| formula | system | theory | remark | result |
|---|---|---|---|---|
| low-k organosilicate glass (SiCOH) with a 2:3 CH3:Si ratio (Si27C18O45H54 supercell) | one CO2 molecule, at the bottleneck of one simulation cell, centered 1.99 Å from the nearest atom of the unperturbed glass, shortest guest–host contact O···H 2.29 Å | PBE0-D3(BJ) on r²SCAN+rVV10 geometries | not checked against measurements; the glass is a bond-switching model; one of the path's saddles is unconfirmed, so the barrier may be too low; a lower path may be missing | energy barrier for permeation from the gas phase to the highest saddle point on the most favourable path through the glass 0.05 eV; energy barrier for diffusion along the easiest path through the glass (highest point minus lowest-energy site) 0.35 eV |
| amorphous SiO2 (OH/Si = 1/6, modeled as Si36O75H6) | one He atom, at the bottleneck of one simulation cell, centered 2.49 Å from the nearest atom of the unperturbed glass, shortest guest–host contact He···O 2.55 Å | r²SCAN+rVV10 | not checked against measurements; the glass is a bond-switching model | energy barrier for permeation from the gas phase to the highest saddle point on the most favourable path through the glass 0.05 eV; energy barrier for diffusion along the easiest path through the glass (highest point minus lowest-energy site) 0.10 eV; ZPVE contribution to the permeation energy barrier 0.03 eV |
| densified amorphous SiO2 network | one CO2 molecule, diffusion bottleneck in a single cell, Si9O9 ring, centred 1.87 Å from the closest atom of the pristine glass, closest O···O contact 2.25 Å | r²SCAN on r²SCAN+rVV10 geometries | not checked against measurements; the glass is a bond-switching model | energy barrier for permeation from the gas phase to the highest saddle point on the most favourable path through the glass 2.90 eV; energy barrier for diffusion along the easiest path through the glass (highest point minus lowest-energy site) 2.27 eV |
| hydrogenated amorphous silicon carbonitride (a-SiCN:H, 21 at.% H, Si46N32C26H28 cell) | one triplet O2 molecule, bottleneck ring of one model cell (8 Si, 4 C, 4 N), center-to-nearest-atom distance 1.68 Å in the undisturbed glass, minimum contact distance 1.87 Å (O···H) | r²SCAN on r²SCAN+rVV10 geometries | not checked against measurements; the glass is a bond-switching model; the search can miss sites where the gas takes an electron or reacts; for the intact gas, which may also react with the glass | energy barrier for permeation from the gas phase to the highest saddle point on the most favourable path through the glass 1.41 eV; energy barrier for diffusion along the easiest path through the glass (highest point minus lowest-energy site) 1.50 eV |
| a-SiN:H ([H] = 20 at.%, cell composition Si44N62H26) | one NH3 molecule, single-cell bottleneck in a ring containing 6 silicon and 6 nitrogen atoms, center-to-nearest-atom distance 2.03 Å in the pristine glass, closest approach 1.49 Å between H and N | r²SCAN+rVV10 | not checked against measurements; the glass is a bond-switching model; for the intact gas, which may also react with the glass; a lower path may be missing | energy barrier for permeation from the gas phase to the highest saddle point on the most favourable path through the glass 1.76 eV; energy barrier for diffusion along the easiest path through the glass (highest point minus lowest-energy site) 2.58 eV; ZPVE contribution to the permeation energy barrier 0.14 eV |
| amorphous Si40C44H60 (SiC:H, [H] = 42 at.%) | one Ne atom, diffusion bottleneck in one simulation cell, ring of 12 Si + 12 C, center 1.52 Å from the nearest unperturbed host atom, closest contact d(Ne–H) = 1.95 Å | rev-vdW-DF2 on r²SCAN+rVV10 geometries | not checked against measurements; the glass is a bond-switching model | energy barrier for permeation from the gas phase to the highest saddle point on the most favourable path through the glass 1.15 eV; energy barrier for diffusion along the easiest path through the glass (highest point minus lowest-energy site) 1.08 eV |
| phosphosilicate glass (P/Si molar ratio 0.125, simulated as Si32P4O74) | one NO molecule, at one supercell's bottleneck, ringed by 9 Si, 1 P and 10 O atoms and centred 2.04 Å from the nearest atom of the empty host, with a closest N–O contact of 2.55 Å | r²SCAN on r²SCAN+rVV10 geometries | not checked against measurements; the glass is a bond-switching model; the search can miss sites where the gas takes an electron or reacts | energy barrier for permeation from the gas phase to the highest saddle point on the most favourable path through the glass 0.77 eV; energy barrier for diffusion along the easiest path through the glass (highest point minus lowest-energy site) 0.87 eV |
| amorphous SiOCN network in which 11% of the atoms are hydrogen (simulation cell Si40O40N18C10H14) | one H2O molecule, at the bottleneck window of one cell, a ring made up of 10 Si, 3 C, 2 N and 5 O, centered 2.29 Å from the nearest atom of the guest-free glass, shortest contact r(H···O) = 1.59 Å | PBE0-D3(BJ) on r²SCAN+rVV10 geometries | not checked against measurements; the glass is a bond-switching model; for the intact gas, which may also react with the glass | energy barrier for permeation from the gas phase to the highest saddle point on the most favourable path through the glass 0.17 eV; energy barrier for diffusion along the easiest path through the glass (highest point minus lowest-energy site) 0.91 eV |
| Si30C10O55H30 supercell representing OSG (SiCOH) with 1 terminal methyl per 3 Si | one HCl molecule, at the bottleneck of one simulation cell, centered 1.02 Å from the nearest atom of the unperturbed glass, shortest guest–host contact H···O 1.89 Å | rev-vdW-DF2 on r²SCAN+rVV10 geometries | not checked against measurements; the glass is a bond-switching model | energy barrier for permeation from the gas phase to the highest saddle point on the most favourable path through the glass 0.46 eV; energy barrier for diffusion along the easiest path through the glass (highest point minus lowest-energy site) 0.89 eV |
| amorphous H12Si108 (a-Si:H, 10 at.% H) | one CH4 molecule, guest in the ring of 11 Si forming one cell's bottleneck, centered 2.05 Å from the nearest atom of the guest-free glass, with a closest H–Si contact of 1.78 Å | PBE0-D3(BJ) on r²SCAN+rVV10 geometries | not checked against measurements; a learned potential made the glass; bonds of the glass change; a lower path may be missing | energy barrier for permeation from the gas phase to the highest saddle point on the most favourable path through the glass 4.81 eV; energy barrier for diffusion along the easiest path through the glass (highest point minus lowest-energy site) 5.06 eV |
| a-HfSiO4 | one H2O molecule, at the bottleneck of one simulation cell, centered 1.93 Å from the nearest atom of the unperturbed glass, shortest guest–host contact H···O 1.71 Å | PBE0-D3(BJ) on r²SCAN+rVV10 geometries | not checked against measurements; a learned potential made the glass; for the intact gas, which may also react with the glass; the gas only turns or shifts at the saddle; the barrier is only a lower bound for its path | energy barrier for permeation from the gas phase to the highest saddle point on the most favourable path through the glass 0.80 eV; energy barrier for diffusion along the easiest path through the glass (highest point minus lowest-energy site) 2.48 eV |
| hydrogenated amorphous silicon carbonitride (a-SiCN:H, 39 at.% H, Si36N22C28H54 cell) | one Ar atom, bottleneck ring of one model cell (12 Si, 5 C, 7 N), center-to-nearest-atom distance 1.4 Å in the undisturbed glass, minimum contact distance 2.29 Å (Ar···H) | PBE0-D3(BJ) on r²SCAN+rVV10 geometries | not checked against measurements; the glass is a bond-switching model | energy barrier for permeation from the gas phase to the highest saddle point on the most favourable path through the glass 1.66 eV; energy barrier for diffusion along the easiest path through the glass (highest point minus lowest-energy site) 1.91 eV |
| hydrogenated amorphous carbon (a-C:H) with 36% H (modelled as C96H54) | one CO molecule, at one cell's bottleneck, centred 1.78 Å from the nearest atom of the undisturbed glass, closest contact C to H 1.85 Å | r²SCAN+rVV10 | not checked against measurements; the glass is a bond-switching model; for the intact gas, which may also react with the glass; a lower path may be missing | energy barrier for permeation from the gas phase to the highest saddle point on the most favourable path through the glass 1.04 eV; energy barrier for diffusion along the easiest path through the glass (highest point minus lowest-energy site) 1.42 eV; ZPVE contribution to the permeation energy barrier 0.06 eV |
| a-Si4O5N2 | one Ar atom, at one supercell's bottleneck, ringed by 6 Si, 1 N and 5 O atoms and centred 1.97 Å from the nearest atom of the empty host, with a closest Ar–O contact of 2.54 Å | r²SCAN+rVV10 | not checked against measurements; a learned potential made the glass | energy barrier for permeation from the gas phase to the highest saddle point on the most favourable path through the glass 2.15 eV; energy barrier for diffusion along the easiest path through the glass (highest point minus lowest-energy site) 2.42 eV; ZPVE contribution to the permeation energy barrier 0.03 eV |
| a-Si2N2O | one Ar atom, one simulation cell's bottleneck, Si6N2O4 ring, centered 1.97 Å from the closest atom of the pristine glass, closest contact Ar···N = 2.38 Å | r²SCAN on r²SCAN+rVV10 geometries | not checked against measurements; a learned potential made the glass | energy barrier for permeation from the gas phase to the highest saddle point on the most favourable path through the glass 4.05 eV; energy barrier for diffusion along the easiest path through the glass (highest point minus lowest-energy site) 4.10 eV |
| amorphous Ta2O5 | one N2 molecule, at one cell's bottleneck, in a ring of 5 Ta and 5 O atoms, centred 1.86 Å from the nearest atom of the undisturbed glass, closest contact N to O 2.59 Å | rev-vdW-DF2 on r²SCAN+rVV10 geometries | not checked against measurements; a learned potential made the glass | energy barrier for permeation from the gas phase to the highest saddle point on the most favourable path through the glass 1.43 eV; energy barrier for diffusion along the easiest path through the glass (highest point minus lowest-energy site) 1.36 eV |
| Si42C10O64 model of amorphous silicon oxycarbide containing 9 at.% carbon and no hydrogen | one HF molecule | PBE0-D3(BJ) on r²SCAN+rVV10 geometries | not checked against measurements; the glass is a bond-switching model; for the intact gas, which may also react with the glass; in some cells a lower path may be missing, or one of the path's saddles is unconfirmed, so the barrier may be too low | overall permeation barrier along the optimal minimum-energy path (MEP) through the glass, referenced to the isolated gas species (5-cell median) -0.09 eV; activation energy for diffusion, from the most stable site to the top of the easiest path through the glass (median of 5 cells) 0.36 eV |
| fluorosilicate glass (SiOF) with 7% F (modelled as Si36F8O68) | one Ar atom, at one cell's bottleneck, in a ring of 8 Si and 8 O atoms, centred 1.76 Å from the nearest atom of the undisturbed glass, closest contact Ar to F 2.62 Å | r²SCAN on r²SCAN+rVV10 geometries | not checked against measurements; the glass is a bond-switching model | energy barrier for permeation from the gas phase to the highest saddle point on the most favourable path through the glass 1.17 eV; energy barrier for diffusion along the easiest path through the glass (highest point minus lowest-energy site) 1.24 eV |